First-principles data

Task: estimate the r2SCAN result for CdSnSTe (space group P4/mmm) (at 2 GPa).
Answer: a 4.235 Å, c 5.708 Å, calculated density 6.339 g cm⁻³, mean NN distance 2.854 Å and average of the 6 shortest interatomic distances from the Cd site 2.948 Å

Q: What does r2SCAN give for BaWN3 (space group C2/m)?
A: The a is 13.87 Å, the lattice constant b is 3.904 Å, the c is 6.498 Å, the calculated density is 7.119 g cm⁻³, the mean NN distance is 1.916 Å and the β (conventional cell) is 105.5 degrees.